Simulation summary

tetragonal P42/nmc ZrO<sub>2</sub> with Y and Nb substituting 6.25% and 6.25% of the cations, respectively, polar-phase (001) in-plane lattice, ε<sub>∥</sub> = 0%, this phase in its lowest-energy epitaxial orientation, single quasirandom Zr<sub>28</sub>Y<sub>2</sub>Nb<sub>2</sub>O<sub>64</sub> supercell / HSE06 on r²SCAN+rVV10 geometries (remark: not checked against measurements) / calculated bandgap (counting any defect levels): 4.87 eV
a 5-layer stack of WS2 in AbA CaC AcA CaC AbA stacking, sites lettered from the bottom, anions in capitals / HSE06 on r²SCAN+rVV10 geometries (remark: not checked against measurements) / calculated bandgap: 1.70 eV
antipolar orthorhombic Pbca Hf<sub>0.5</sub>Zr<sub>0.5</sub>O<sub>2</sub> with an antimony cation fraction of 6.25% and a compensating oxygen-vacancy concentration of 1.56% of O sites, fully relaxed, single Hf<sub>15</sub>Zr<sub>15</sub>Sb<sub>2</sub>O<sub>63</sub> SQS / HSE06 on r²SCAN+rVV10 geometries (remark: not checked against measurements) / calculated bandgap (counting any defect levels): 3.17 eV
tetragonal P42/nmc ZrO<sub>2</sub> with Al and Mo substituting 12.5% and 6.25% of the cations, respectively, fully relaxed, single Zr<sub>26</sub>Al<sub>4</sub>Mo<sub>2</sub>O<sub>64</sub> SQS / HSE06 (remark: not checked against measurements; the tetragonal cell is distorted, and is tetragonal only on average) / calculated bandgap (counting any defect levels): 3.75 eV
wurtzite AlN co-doped with Mg (8.33% of cation sites) and Sn (8.33% of cation sites), fully relaxed, single Al<sub>40</sub>Mg<sub>4</sub>Sn<sub>4</sub>N<sub>48</sub> SQS / r²SCAN+rVV10 (remark: the same calculation in HSE06 missed its lab check) / calculated bandgap (counting any defect levels): 2.87 eV
P42/nmc tetragonal modification of ZrO<sub>2</sub>, lattice-matched to the polar phase's (001) plane under 0% biaxial strain, in its own preferred orientation by energy / LDA (remark: not checked against measurements) / calculated bandgap: 4.08 eV
La–Gd co-doped polar o-phase HfO<sub>2</sub> (Pca2_1) with La on 6.25% and Gd on 6.25% of cation sites, compensated by vacancies on 3.12% of O sites, all stresses relaxed to zero, one SQS model Hf<sub>28</sub>La<sub>2</sub>Gd<sub>2</sub>O<sub>62</sub>, homogeneous (not domain-wall) switching with polar and spacer layers swapped / HSE06 on r²SCAN+rVV10 geometries (remark: includes an atom's hop to another site; 4f levels left out) / calculated bandgap (at the transition state): 5.55 eV
wurtzite GaN with Zn on 16.7% of the cation sites and Hf on 16.7% of the cation sites, (0001) film at -2% biaxial strain, one quasi-random Ga32Zn8Hf8N48 cell / HSE06 on r²SCAN+rVV10 geometries (remark: this method missed its lab check) / calculated bandgap (counting any defect levels): 2.55 eV